Computed values

O₆VW₂ in #136; HSE06; net moment: 0.33 μB/atom